formula & system & functional & mean bond length from Te to the ligand's O [Å] & mean bond length from Te to oxo [Å] & mean bond length from Te to hydroxide [Å] & number of hydrogen bonds donated to the outer waters & number of hydrogen bonds accepted from the outer waters \\
\hline
aqueous [TeO2(H3SiO4)(OH)3]²⁻ & octahedral, singlet, ligand bound by 1 O, protonated at O ×3; ligand, in any protonation state: silicate & B3LYP-D4/C-PCM with 12 explicit outer waters & 2.041 & 1.899 & 2.008 & 4 & 9 \\